First-principles data

| Crystal | System | Method | Remark | Result |
|---|---|---|---|---|
| amorphous In-Zn oxide (In:Zn = 1:3) | Zn atom (bonded to 4 O; 2.48 Å from the defect) at interstitial H (charge +1; as a hydroxyl; nearest metals Zn at 2.3 Å, Zn at 2.5 Å, In at 2.8 Å, In at 2.8 Å and In at 3.0 Å) | LAK on r2SCAN geometries | such values missed their lab check; a learned potential made the glass; includes a lasting rearrangement of the glass | ⁶⁷Zn quadrupole coupling C_Q (eQV_zz/h) -20.4 MHz |
| InGaZnO₄ (amorphous, low density, 4.75 g/cm³) | Zn atom (bonded to 4 O; 3.95 Å from the defect) at an O vacancy with one H 4.3 Å away (charge +1; as H on metal; the missing O was bonded to 2 In and 1 Ga; the metals nearest to the vacant site are Ga at 1.9 Å, In at 2.4 Å, In at 2.9 Å, Zn at 3.3 Å and Zn at 4.0 Å) | HSE06 on r2SCAN geometries | such values missed their lab check; a learned potential made the glass | ⁶⁷Zn quadrupole coupling C_Q (eQV_zz/h) 18.4 MHz |
| a-GaZnO (Ga:Zn = 1:2) | Zn atom (bonded to 4 O; 3.53 Å from the defect) at an O vacancy holding one H (charge +1; as H on metal; the missing O was bonded to 1 Ga and 2 Zn; nearest metals Ga at 1.8 Å, Zn at 1.9 Å, Zn at 2.6 Å, Zn at 3.4 Å and Ga at 3.4 Å) | HSE06 on r2SCAN geometries | such values missed their lab check; a learned potential made the glass | ⁶⁷Zn quadrupole coupling C_Q (eQV_zz/h) 17.9 MHz |
| a-InZnO (In:Zn = 1:5) | Zn atom (bonded to 4 O; 2.64 Å from the defect) at interstitial H (charge +1; as a hydroxyl; nearest metals In at 2.5 Å, Zn at 2.5 Å, Zn at 2.6 Å, Zn at 2.8 Å and Zn at 2.8 Å) | HSE06 on r2SCAN geometries | such values missed their lab check; a learned potential made the glass; includes a lasting rearrangement of the glass | ⁶⁷Zn quadrupole coupling C_Q (eQV_zz/h) 23.6 MHz |
| a-GaZnO (Ga:Zn = 1:5) | Zn atom (bonded to 4 O; 3.52 Å from the defect) at an O vacancy with one H 2.3 Å away (charge -1; as H on metal; the missing O was bonded to 2 Ga and 1 Zn; the metals nearest to the vacant site are Ga at 1.6 Å, Ga at 1.8 Å, Zn at 2.5 Å, Zn at 2.9 Å and Zn at 3.3 Å) | r²SCAN | such values missed their lab check; a learned potential made the glass; metals trap two of the electrons, and in HSE06 such forms are almost never as stable as charge +1 | ⁶⁷Zn quadrupole coupling C_Q (eQV_zz/h) 11.4 MHz; η (EFG) 0.50 |
| amorphous indium gallium zinc oxide with an atomic ratio of In:Ga:Zn = 1:3:6 | Zn atom (bonded to 4 O; 3.73 Å from the defect) at an O vacancy (charge 0; the missing O was bonded to 1 Ga and 2 Zn; nearest metals Zn at 1.3 Å, Ga at 1.6 Å, Ga at 2.8 Å, Zn at 2.9 Å and Zn at 3.4 Å) | HSE06 on r2SCAN geometries | such values missed their lab check; a learned potential made the glass | ⁶⁷Zn quadrupole coupling C_Q (eQV_zz/h) 32.5 MHz |
| a-GaZnO (Ga:Zn = 1:1) | Zn atom (with a share of the trapped electrons; neighbours O at 1.93, 2.10 and 2.25 Å; nearest metal Ga at 2.35 Å; 5.42 Å from the defect) at interstitial H (charge -1; as a hydroxyl; nearest metals Zn at 2.5 Å, Ga at 2.6 Å, Ga at 2.6 Å, Zn at 2.7 Å and Zn at 2.9 Å) | HSE06 on r2SCAN geometries | such values missed their lab check; a learned potential made the glass; metals trap two of the electrons | ⁶⁷Zn quadrupole coupling C_Q (eQV_zz/h) 29.4 MHz; η (EFG) 0.77 |
| amorphous In-Zn oxide (In:Zn = 2:1) | Zn atom (bonded to 4 O; to 5 O without the defect; 2.84 Å from the defect) at interstitial H (charge -1; as H on metal; nearest metals Zn at 1.7 Å, In at 1.9 Å, Zn at 2.8 Å, Zn at 3.0 Å and Zn at 3.4 Å) | LAK on r2SCAN geometries | such values missed their lab check; a learned potential made the glass; usually not the lowest form at this charge; includes a lasting rearrangement of the glass; the sign means little, as η is near 1 | ⁶⁷Zn quadrupole coupling C_Q (eQV_zz/h) 25.0 MHz |
| a-InZnO (In:Zn = 1:2) | Zn atom (bonded to 4 O; 3.79 Å from the defect) at interstitial H (charge +1; as a hydroxyl; nearest metals Zn at 2.3 Å, Zn at 2.4 Å, Zn at 2.5 Å, In at 2.6 Å and Zn at 2.7 Å) | r²SCAN | such values missed their lab check; a learned potential made the glass; includes a lasting rearrangement of the glass | ⁶⁷Zn quadrupole coupling C_Q (eQV_zz/h) 12.4 MHz; η (EFG) 0.77 |
| a-GaZnO (Ga:Zn = 5:1) | Zn atom (bonded to 4 O; 3.84 Å from the defect) at an O vacancy (charge 0; the missing O was bonded to 3 Ga and 1 Zn; nearest metals Ga at 1.4 Å, Ga at 1.8 Å, Zn at 2.6 Å, Ga at 2.8 Å and Ga at 3.5 Å) | HSE06 on r2SCAN geometries | such values missed their lab check; a learned potential made the glass; includes a lasting rearrangement of the glass | ⁶⁷Zn quadrupole coupling C_Q (eQV_zz/h) -12.3 MHz |
| amorphous In-Ga-Zn oxide (In:Ga:Zn = 2:1:3) | Zn atom (bonded to 4 O; to 5 O without the defect; 2.49 Å from the defect) at an O vacancy holding one H (charge +1; as H on metal; the missing O was bonded to 2 In, 1 Ga and 1 Zn; nearest metals Ga at 1.7 Å, In at 2.2 Å, In at 2.5 Å, Zn at 2.5 Å and Ga at 3.2 Å) | HSE06 on r2SCAN geometries | such values missed their lab check; a learned potential made the glass | ⁶⁷Zn quadrupole coupling C_Q (eQV_zz/h) 23.1 MHz |
| amorphous indium gallium zinc oxide with an atomic ratio of In:Ga:Zn = 1:1:2 | Zn atom (bonded to 4 O; 3.31 Å from the defect) at an O vacancy with one H 3.1 Å away (charge -1; as H on metal; the missing O was bonded to 1 In, 1 Ga and 2 Zn; the metals nearest to the vacant site are In at 1.7 Å, In at 2.1 Å, Zn at 2.2 Å, Ga at 2.7 Å and Zn at 3.2 Å) | r²SCAN | such values missed their lab check; a learned potential made the glass; metals trap two of the electrons, and in HSE06 such forms are almost never as stable as charge +1; includes a lasting rearrangement of the glass | ⁶⁷Zn quadrupole coupling C_Q (eQV_zz/h) 17.6 MHz; η (EFG) 0.51 |
| amorphous In-Ga-Zn oxide (In:Ga:Zn = 5:1:3) | Zn atom (bonded to 5 O; 2.48 Å from the defect) at interstitial H (charge -1; as a hydroxyl; nearest metals In at 2.3 Å, Zn at 2.5 Å, In at 2.5 Å, In at 2.7 Å and Zn at 3.0 Å) | HSE06 on r2SCAN geometries | such values missed their lab check; a learned potential made the glass; metals trap two of the electrons, and in HSE06 such forms are almost never as stable as charge +1; includes a lasting rearrangement of the glass | ⁶⁷Zn quadrupole coupling C_Q (eQV_zz/h) -24.6 MHz |
| amorphous indium gallium zinc oxide with an atomic ratio of In:Ga:Zn = 3:1:1 | Zn atom (neighbours O at 1.94, 1.95 and 1.99 Å; H at 1.70 Å; nearest metal In at 3.04 Å; 1.7 Å from the defect) at an O vacancy holding one H (charge -1; as H on metal; the missing O was bonded to 2 In and 2 Zn; nearest metals Zn at 1.8 Å, Zn at 1.9 Å, In at 2.1 Å, In at 2.6 Å and Zn at 3.7 Å) | r²SCAN | such values missed their lab check; a learned potential made the glass; it may ionize in a larger cell; metals trap two of the electrons, and in HSE06 such forms are almost never as stable as charge +1 | ⁶⁷Zn quadrupole coupling C_Q (eQV_zz/h) 5.9 MHz; η (EFG) 0.66 |
| amorphous In-Ga-Zn oxide (In:Ga:Zn = 1:1:4) | Zn atom (bonded to 4 O; 2.79 Å from the defect) at interstitial H (charge -1; as a hydroxyl; nearest metals Zn at 2.4 Å, Ga at 2.6 Å, Zn at 2.6 Å, Ga at 2.7 Å and Zn at 2.8 Å) | r²SCAN | such values missed their lab check; a learned potential made the glass; the structure isn't a minimum in HSE06; it may ionize in a larger cell; metals trap two of the electrons, and in HSE06 such forms are almost never as stable as charge +1; includes a lasting rearrangement of the glass | ⁶⁷Zn quadrupole coupling C_Q (eQV_zz/h) 38.7 MHz; η (EFG) 0.05 |
| a-GaZnO (Ga:Zn = 2:1) | Zn atom (bonded to 4 O; 3.72 Å from the defect) at an O vacancy (charge 0; the missing O was bonded to 2 Ga and 1 Zn; nearest metals Ga at 1.5 Å, Ga at 1.7 Å, Zn at 2.6 Å, Zn at 3.2 Å and Ga at 3.6 Å) | LAK on r2SCAN geometries | such values missed their lab check; a learned potential made the glass; the sign means little, as η is near 1 | ⁶⁷Zn quadrupole coupling C_Q (eQV_zz/h) 13.2 MHz |